TaNbN₂(101̄0) slab [P3̄m1], d_slab = 5.0 Å
functional: PBEsol
mean nearest-neighbour distance: 2.103 angstrom
geometric slab thickness excluding atomic radii: 3.780 angstrom
shortest nearest-neighbor distance: 2.065 angstrom

molybdenum sulfide selenide [C2/m]
functional: PBE+D3(BJ)
average interlayer distance d: 6.242 angstrom

Pt₄SiGe₃ [Pm]
functional: PBEsol
DOS within ~0.4 eV of EF: 0.262 states/eV per atom
energy of mixing ΔE_mix (reference states: PtSi and PtGe, both in space group Pnma): 3.481 meV/atom

Sr2HfTiO6 [I4/m], (100) surface, 11.2 Å film
functional: PBEsol
EA: 3.24 eV

Li₂TaNbO₆ [C2]
functional: PBE
cell parameter a: 5.098 angstrom
lattice parameter b: 9.723 angstrom
c-axis length: 5.146 angstrom
D_calc: 5.082 g/cc
mean nearest-neighbour distance: 1.984 angstrom
conventional-cell β: 100.5 deg

HfZr2TiO8 [P-42m]
functional: HSE06
remark: doubtful: it includes the strain energy of another functional's geometry
energy of mixing ΔE_mix (reference states: Zr₃TiO₈ and Hf₃TiO₈, both in space group P4̄3m): 0.537 meV/atom

Cd₃Zn₂Se₄Te(010) slab [Cm], d_slab = 8.6 Å
functional: PBE+D3
EA: 3.90 eV

HfZrSi₂Se₂ [P4mm]
functional: PBE
highest Γ-point phonon frequency of the simulation cell: 392.4 cm^-1

InGaAlP₃(010) slab [Cm], d_slab = 3.9 Å
functional: PBE
EA: 3.69 eV

Ti₄S₄TeSe₃ [P3m1], 2D sheet, 3-layer slab
functional: r2SCAN+D3(BJ)-ATM+SOC
WF: 5.49 eV

beta-tin nitride(0001) slab, d_slab = 8.6 Å
functional: PBEsol
EA: 5.75 eV

WVS₃Se [P3m1], neutral S-on-W antisite defect (S_W), 24-atom cell, μi = μi(pure element)
functional: PBE
remark: doubtful: it includes the strain energy of another functional's geometry
defect formation enthalpy ΔHf: 6.65 eV

monoclinic NaOH [P21/m], (010) surface, 6.7 Å film
functional: HSE06@PBE
EA: 1.32 eV

TaWS₄ [P6̄m2], S-site Cl (Cl_S) (next to 3 Ta), substituted fraction x = 1/16
functional: optB86b-vdW
DOS within ~0.4 eV of EF: 0.249 states/eV per atom

Zr₃Al, (0001)-oriented film, about 10 Å thick, with sodium in place of the outermost zirconium
functional: r²SCAN
DOS within ~0.2 eV of EF: 0.823 states/eV per atom

Bi2Sb2STeSe4 [Pm], sheet, 2 layers
functional: PBE+D3(BJ)
remark: doubtful
VBM depth below vacuum: 5.65 eV